DFT results

We ran PBEsol on a neutral H interstitial in AgIn4AlSe8 [P-42m] (28-atom cell, from the pure elements) (remark: doubtful: the cell, or its vacuum, may be too small for this result) and found that its formation energy E_f is 0.86 eV.
When the (110) V2MoCr surface [Fm-3m, no. 225] (t_film = 12.6 Å) is calculated with LDA, the calculated VBM–CBM gap is 0.00 eV.
We ran PBEsol on a S-for-O substitution (SO) (next to 4 Ga) in CuGa5O8 [F-43m, no. 216] (1 of 16 replaced) and found that its N(E) within ~0.4 eV of E_F is 0.292 states/eV per atom, its net spin magnetisation per cell is 0.078 Bohr magnetons and its maximum spin magnetic moment on a single atom is 0.067 Bohr magnetons.
When neutral antisite Ti on the Pb sublattice (TiPb) (site 1 of 3) in Pb3Hf2TiO9 [P3m1, no. 156] (30-atom supercell, elemental reference states) is calculated with r2SCAN, the formation energy E_f is -0.47 eV.
When a neutral vacancy on the Cd sublattice (VCd) (site 2 of 3) in Cd2HgTe3 [P-4m2, no. 115] (24 atoms/cell) is calculated with PBEsol (remark: doubtful), the net spin magnetisation per cell is 0.285 Bohr magnetons and the maximum spin magnetic moment on a single atom is 0.038 Bohr magnetons.
We ran PBEsol+DMFT on Ni substituting for Pt in Ir2Pt [I4/mmm] (1 in 9) and found that its maximum long-time d-shell magnetic moment in the paramagnetic phase is 0.315 Bohr magnetons and its maximum equal-time d-shell moment is 1.057 Bohr magnetons.
We ran PET-OMat-S (machine-learned potential) on CaAl2Te4 [P4/nbm, no. 125] and found that its min. optical phonon freq. at Γ (imag. as negative) is 41.41 1/cm.
When the (001) barium sulfate surface [Pnma, no. 62] (t_film = 3.6 Å) is calculated with HSE12, the calculated minimum direct energy gap is 6.400 eV.
When Fe3CoPdNi [Pm, no. 6] is calculated with PBEsol, the net magnetization is 1.72 μB per atom.
When the (11-20) Co3AgCu3 surface [R3m, no. 160] (t_film = 3.8 Å) is calculated with PBEsol, the vacuum work function is 4.47 eV.
We ran r2SCAN on La2Hf3O9 [I23] and found that its cell parameter a is 9.410 angstrom.
We ran r2SCAN on a N-for-O substitution (NO) (4-fold site) in Ti3O4 [I4/mmm, no. 139] (1 of 20 replaced) and found that its cell parameter a is 4.128 angstrom, its cell length c is 8.165 angstrom, its doped-site bond distance d_avg, averaged over the 4 nearest neighbours is 1.979 angstrom and its volume change per atom is 0.284 %.
When a Cr-for-Nb substitution (CrNb) in Ba3SrNb2O9 [P-3m1, no. 164] (1 of 4 replaced) is calculated with HSE06, the cell parameter a is 5.888 angstrom, the cell length c is 7.651 angstrom, the doped-site bond distance d_avg, averaged over the 3 nearest neighbours is 1.724 angstrom and the volume change per atom is -2.062 %.
When Li6La2Ag7Au [Pm] is calculated with r2SCAN (remark: doubtful: it includes the strain energy of another functional's geometry), the enthalpy of mixing ΔH_mix from the R-3m end members Li3LaAg4 and Li3LaAu4 is -13.06 meV/atom.
When Ca3Ir2Zn3 [Cmcm] is calculated with MACE-MPA-0 (machine-learned potential), the K_0 is 53 GPa.
When a neutral Se vacancy (site 1 of 3) in Zn7S4Se3 [Cm] (28-atom cell) is calculated with PBEsol, the calculated max. energy gap near E_F is 1.740 eV and the calculated HOMO-LUMO gap is 1.740 eV.